First-principles data

At the r2SCAN meta-GGA level, Ni incorporated on the Hf sublattice (Ni_Hf) in monoclinic HfO2 (P21/c, #14) (net spin 2 μB at charge +2 and 1 μB at charge +1) (remark: the same atoms are lower as another defect; one charge would lose its carrier to a band; the host also self-traps holes; from an extrapolated curve; such barriers missed their lab check, and real ones can be far lower) shows a classical barrier for hole capture at charge state +1 (configuration-coordinate diagram) of 0.28 eV and a Marcus-theory energy barrier to hole capture, initial charge +1 of 0.28 eV.
According to HSE06 ΔSCF on r2SCAN+rVV10 geometries, a C atom (in C11H24N3Zr; bonded to H, 2 C and Zr; one of 5 alike) of reacted ZrCp(NMe2)3 (turned into C11H24N3Zr (with H from the slab, on Ga and O)) on am-InGaZnO4 with a surface OH concentration of 6.9 per nm² (coverage 0.86 per nm²) (remark: its lab check passed, but had no case like this; one small patch, and a learned potential made the glass; the surface is metastable, as it has a lower form; other products may be lower) has an EB(C 1s) (adsorbate-free surface E_vac = 0, calibrated to one experimental line) of 289.97 eV.
At the GGA-PBEsol level, amorphous-phase Ta36Si24N40 (melt-quenched) (remark: a learned potential made the glass) shows a total DOS per atom at the Fermi energy of 0.32 states/(eV atom).
At the rev-vdW-DF2//r2SCAN+rVV10 level, the reaction O-H* + Ru(chd)(CO)3 → O-Ru(CO)3(chd·H)* (Ru(chd)(CO)3 = tricarbonyl(1,3-cyclohexadiene)ruthenium) on model SiOCH: methylated a-SiO2, 2.8 Si-CH3 nm⁻², 1.4 OH nm⁻² (1.45 nm² cell) (remark: not checked against measurements; one patch of a glass that a learned potential made; the slab may have a lower form) shows a reaction energy to the adsorbed products, relative to the separated reactants of -0.31 eV.
According to HSE06 (partly with r2SCAN force constants) + T-matrix and Boltzmann transport, the F interstitial (F_i) in zincblende Ge0.5Si0.5 (ordered model, charge -1, no free-carrier scattering, 1e20 defects/cm³) (remark: the same calculation in r2SCAN missed its lab check on dopants that give free carriers; the real, disordered material conducts heat much less well) has a relative lowering of the 300 K lattice thermal conductivity of 32 % and a defect contribution to the thermal resistivity at 300 K of 3.5 m K/kW.
At the transition-state theory on r2SCAN-D4//PBE0-D3(BJ) level, the gas-phase reaction Ti(vinyl)(OMe)3 → TiH(OMe)3 + C2H2 (remark: not checked against measurements) shows a log10 of the high-pressure-limit rate constant in s⁻¹ at 200 °C of -9.8, a log10 of the high-pressure-limit rate constant in s⁻¹ at 300 °C of -5.7 and a log10 of the high-pressure-limit rate constant in s⁻¹ at 400 °C of -2.7.
According to GGA-PBEsol, the (11-23) twin boundary in corundum Al2O3 (remark: not checked against measurements; the cut leaves faces that lie above the crystal's plain ones) has a work of separation, W_sep of 2.84 J/m2.
According to GGA-PBEsol, B impurity at the coincidence-matched Cu(111)/Ta(110) (bcc) heterointerface (one solute atom per 0.78 nm², matched at 14:10 surface cells, rotated by 10.2°, Ta strained by 3.1% and -2.7%) (remark: not checked against measurements; an idealized interface, with no sites tried inside the Ta) has a minimum segregation energy over all sites, relative to an interstitial site in bulk Cu (negative if bound) of -1.80 eV.